Formula  Space group  Case  Method  Remark  Result
2H-silver aluminum oxide  -  +2.25% shear deformation between [112̄0] and [0001]  PET-OMat-S (machine-learned potential)  -  elastic strain energy 0.415 meV per atom; shearing stress (τ) 0.516 GPa
orthorhombic SnPb₃STeSe₂  Pmm2  +2% axial strain in the [100] direction  PET-OMat-S (machine-learned potential)  -  elastic strain energy 1.624 meV per atom; axial stress under uniaxial loading (tensile positive) 0.864 GPa
Cu2CdSnTe4  I-42m  +0.75% uniaxial strain along [100]  PET-MAD-S 1.6 (machine-learned potential)  -  elastic strain energy 0.146 meV per atom; axial stress under uniaxial loading (tensile positive) 0.219 GPa
SrPtTeO6  P312  -4.5% biaxial strain in the (0001) plane  MACE-MPA-0 (machine-learned potential)  -  elastic strain energy 47.42 meV per atom; average in-plane stress (σ_xx + σ_yy)/2 (tensile > 0) -12.04 GPa
monoclinic PZT 50/50 (Pb₂ZrTiO₆)  Cm  -3% biaxial strain parallel to (010)  MACE-MPA-0 (machine-learned potential)  doubtful  elastic strain energy 17.28 meV per atom; average in-plane stress (σ_xx + σ_yy)/2 (tensile > 0) -6.703 GPa
monoclinic AlGaSb₂O₈  P2  +1% biaxial strain parallel to (001)  r²SCAN+rVV10  -  elastic strain energy 2.502 meV per atom; average in-plane stress (σ_xx + σ_yy)/2 (tensile > 0) 3.858 GPa
tetragonal ordered Sc₀.₅Al₀.₅N  P4̄m2  +2% biaxial strain parallel to (001)  PET-OMat-S+D3(BJ) (machine-learned potential)  -  elastic strain energy 5.367 meV per atom; average in-plane stress (σ_xx + σ_yy)/2 (tensile > 0) 3.291 GPa
tetragonal PbSnSe₂  P4/mmm  +1.6% biaxial strain parallel to (001)  LDA  -  elastic strain energy 6.210 meV per atom; average in-plane stress (σ_xx + σ_yy)/2 (tensile > 0) 2.361 GPa
tetragonal Ga₂SiS  I4̄2d  +1% axial strain in the [100] direction  r2SCAN  -  elastic strain energy 0.474 meV per atom; axial stress under uniaxial loading (tensile positive) 0.713 GPa
tetragonal MgInBr₂Cl  P4/mmm  ε = +3% along [110], all other strain components zero  LAK  -  elastic strain energy 3.651 meV per atom; axial stress under uniaxial loading (tensile positive) 1.450 GPa
trigonal Cd₃Zn₃SeTe₅  P3m1  ε = +3% along [0001], all other strain components zero  PET-MAD-S 1.6+D3(BJ) (machine-learned potential)  -  elastic strain energy 7.285 meV per atom; axial stress under uniaxial loading (tensile positive) 2.534 GPa
monoclinic Al₂SSe₂  Cc  +2% biaxial strain parallel to (010)  PET-MAD-S 1.6 (machine-learned potential)  -  elastic strain energy 4.352 meV per atom; average in-plane stress (σ_xx + σ_yy)/2 (tensile > 0) 1.399 GPa
orthorhombic BaAu₂P₄  Fddd  -1% biaxial strain parallel to (010)  N12  -  elastic strain energy 0.829 meV per atom; average in-plane stress (σ_xx + σ_yy)/2 (tensile > 0) -0.519 GPa
monoclinic Ba₂BiNbO₆  C2/m  +1.6% axial strain in the [001] direction  PBEsol  -  elastic strain energy 2.003 meV per atom; axial stress under uniaxial loading (tensile positive) 2.596 GPa
rutile germania  -  +1.8% shear deformation between [001] and [100]  SOGGA  -  elastic strain energy 1.365 meV per atom; shearing stress (τ) 2.584 GPa
tetragonal scandium tantalate (ScTaO₄)  I4̄m2  ε = -2.25% along [001], all other strain components zero  r2SCAN  -  elastic strain energy 4.680 meV per atom; axial stress under uniaxial loading (tensile positive) -4.637 GPa
In2GaAsSb2  P3m1  +1.5% biaxial strain in the (0001) plane, other dimensions held  PBEsol  -  elastic strain energy 4.755 meV per atom; average in-plane stress (σ_xx + σ_yy)/2 (tensile > 0) 1.625 GPa
monoclinic In₃Ga₃SSe₅  Cm  (001) in-plane biaxial strain of +1.5%, no out-of-plane cell relaxation  rVV10  -  elastic strain energy 2.394 meV per atom; average in-plane stress (σ_xx + σ_yy)/2 (tensile > 0) 0.877 GPa
Ca2Mg2Au4AlGa  C222  -4.5% biaxial strain in the (010) plane  HSE06  -  elastic strain energy 24.44 meV per atom; average in-plane stress (σ_xx + σ_yy)/2 (tensile > 0) -4.273 GPa
orthorhombic MnPtNi₄  Cmmm  -1.5% axial strain in the [100] direction  SevenNet-l3i5 (machine-learned potential)  -  elastic strain energy 1.106 meV per atom; axial stress under uniaxial loading (tensile positive) -1.924 GPa
tetragonal KAg₂SbSe₄  I4̄2m  +1% biaxial strain parallel to (100)  MACE-MPA-0 (machine-learned potential)  -  elastic strain energy -0.377 meV per atom; average in-plane stress (σ_xx + σ_yy)/2 (tensile > 0) 0.149 GPa
rhombohedral InGaAl₂N₄  R3̄m  -3% axial strain in the [0001] direction  PET-OMAD-S+D3(BJ) (machine-learned potential)  -  elastic strain energy 14.97 meV per atom; axial stress under uniaxial loading (tensile positive) -16.60 GPa
trigonal Ba₂SrAs₂  P3̄m1  +0.75% biaxial strain parallel to (0001)  PET-OMAD-S (machine-learned potential)  -  elastic strain energy 0.827 meV per atom; average in-plane stress (σ_xx + σ_yy)/2 (tensile > 0) 0.501 GPa
rhombohedral ZnAlSbTe  R3m  +2% axial strain in the [11̄00] direction  r2SCAN  -  elastic strain energy 2.719 meV per atom; axial stress under uniaxial loading (tensile positive) 1.504 GPa
In4As2PSb  I-4  +2% biaxial strain in the (001) plane  r²SCAN+D4  -  elastic strain energy 5.380 meV per atom; average in-plane stress (σ_xx + σ_yy)/2 (tensile > 0) 1.449 GPa
orthorhombic In₄GaPAs₄  Imm2  -1.6% axial strain in the [010] direction  PBEsol  -  elastic strain energy 1.695 meV per atom; axial stress under uniaxial loading (tensile positive) -1.295 GPa
ZnO  P63mc  -1% biaxial strain in the (11-20) plane  PBEsol  -  elastic strain energy 1.327 meV per atom; average in-plane stress (σ_xx + σ_yy)/2 (tensile > 0) -1.777 GPa
monoclinic In₄BAs₂PSb₂  Cm  (001) in-plane biaxial strain of -2.4%, no out-of-plane cell relaxation  r²SCAN+D3(BJ)-ATM  -  elastic strain energy 14.58 meV per atom; average in-plane stress (σ_xx + σ_yy)/2 (tensile > 0) -3.862 GPa
rhombohedral Mg₂Hg₂ZnS₅  R3m  -2.25% biaxial strain parallel to (112̄0)  r²SCAN+rVV10  -  elastic strain energy 6.624 meV per atom; average in-plane stress (σ_xx + σ_yy)/2 (tensile > 0) -1.999 GPa
TaNO  I41md  +1.5% biaxial strain in the (001) plane  PET-OMAD-S (machine-learned potential)  -  elastic strain energy 6.112 meV per atom; average in-plane stress (σ_xx + σ_yy)/2 (tensile > 0) 4.877 GPa
tetragonal B₅N₄P  I4̄  +1.6% axial strain in the [001] direction  PBEsol  -  elastic strain energy 3.014 meV per atom; axial stress under uniaxial loading (tensile positive) 9.011 GPa
trigonal InSnSb  P3m1  +1.5% axial strain in the [0001] direction  OFR2  doubtful  elastic strain energy 2.108 meV per atom